Simulation summary

## baddeleyite-type HfO2, iron interstitial, charge +3, spin 3/2, about Ci symmetry, nucleus: O with 3 Hf at 2.07 to 2.08 Å, 3.63 Å from the atom with the most spin, mean of 2 alike
r2SCAN on HSE06 geometries results
remark: the sign means little, as η is near 1
¹⁷O CQ: 0.65 MHz

## adsorbed MoH on Mo(111)
r2SCAN+rVV10//rev-vdW-DF2 results
remark: the same calculation in rev-vdW-DF2 missed its lab check
ΔEf vs. Mo(s) and H2(g): -0.52 eV

## polar orthorhombic (Pca21) Hf0.5Zr0.5O2 with La on 3.12% of the cation sites, Sc on 3.12% of the cation sites and compensating vacancies on 1.56% of the O sites, stress-free, one quasi-random Hf15Zr15LaScO63 cell
r²SCAN results
remark: not checked against measurements
a lattice parameter: 5.274 Å
b-axis lattice constant: 5.058 Å
cell length c: 5.101 Å

## low-density amorphous SiO2, one Cl2 molecule
transition-state theory on r2SCAN+rVV10 results
remark: not checked against measurements; the glass is a bond-switching model; may hold only below about 10^3 Pa; uncertain by an order of magnitude or more; a real film may be far more permeable
log10 of the permeability coefficient in mol/(m·s·Pa) at infinite dilution and 25 °C, median over 5 simulation cells: -14.5

## gas-phase ion-pair formation e⁻ + Ru(allyl)(CO) → Ru(allyl)⁻ + CO⁺ + e⁻
PBE0-D3(BJ)//ωB97X-D3(BJ) results
remark: not checked against measurements; a ground state's spin is unsure; lacks the spin-orbit correction
thermodynamic energy threshold E_thr at 0 K: 15.93 eV

## bare NiSi(010), in the setting Pnma, whose b is the shortest axis, surface Si atom (bonded to 4 Ni and Si, and to N of the adsorbate; 0.1 Å above the adsorbate-free surface's top heavy atom) beside adsorbed atomic N, coverage 0.89 per nm²
r2SCAN on r2SCAN+rVV10 geometries results
remark: the thin slab distorts; the surface is metastable, as it has a lower form
ground-state Bader charge of Si: 1.13 e
final-state partial charge on Si from Bader analysis, including the charge of the core hole: 0.44 e

## gas-phase dissociative electron attachment e⁻ + GeH3(OiPr) → GeH2(OiPr)⁻ + H
B2GP-PLYP-D3(BJ)//ωB97X-D3(BJ) results
remark: not checked against measurements
thermodynamic energy threshold E_thr at 0 K: 1.67 eV

## ligand substitution in aqueous medium ([Ti(OH)4(H2O)2] + C4H7NO4 ⇄ [Ti(C4H5NO4)(OH)2(H2O)] + 3 H2O), ligand, in any protonation state: iminodiacetate
LC-ωPBE-D3(BJ)/SMD//B3LYP-D4 with no outer waters results
remark: not checked against measurements, and ωB97M-V/SMD's mean absolute error on binding constants is 8.1 log units
logarithmic equilibrium constant log K at 25 °C: 16.5

## beta-Si3N4 (P63/m), hydrogen interstitial adjacent to a substitutional carbon impurity at the silicon site, net magnetization 1 μB (q = 0), 0 μB (q = -1), metastable geometry for q = 0
HISS results
remark: it has rearranged away from the named sites; one charge is never the lowest (negative U); such values missed their lab check
emission linewidth at 0 K for electron capture by the 0 charge state: 0.72 eV
PL FWHM (0 K, hole capture, initial charge -1): 0.70 eV

## W (110), bare, WOCl4 adsorbed on a full inhibitor layer of butanethiol (bound by BuSH → C4H9* + S* + ½ H2; 2.7 per nm²), cell footprint 1.48 nm²
r2SCAN+rVV10 results
remark: the adsorbed precursor is ionized, so this holds only at about one per cell
shortest distance from the molecule's W to an inhibitor's H: 2.64 Å
h(W) of the precursor above the uppermost heavy atom of the unperturbed layer: 1.3 Å
net Bader charge of the adsorbed molecule: -0.75 e

## the reaction CH3CHCH3* → CH3CCH3* + H* on Al-terminated Al3Ti(110)
r2SCAN+rVV10//rev-vdW-DF2 results
remark: not checked against measurements
reaction energy with each species adsorbed separately: 0.47 eV

## V_O-2H complex in a-GaZnO with Ga:Zn = 1:2
HISS results
remark: a learned potential made the glass; not checked against measurements
standard deviation of the per-H reaction energy for H uptake by the vacancy from H2 gas across sites, charge state 0 when empty, 0 when filled, EF at the conduction band minimum: 0.28 eV
standard deviation of the per-H reaction energy for H uptake by the vacancy from H2 gas across sites, charge state +2 when empty, 0 when filled, EF at the conduction band minimum: 0.40 eV